SrRuSi (P4/nmm) was studied in r2SCAN, where its volume equals 25.5 Å^3/atom.

Ca7Zr4VO16 (Cm) was studied in r2SCAN, where its volume equals 13.0 Å^3/atom.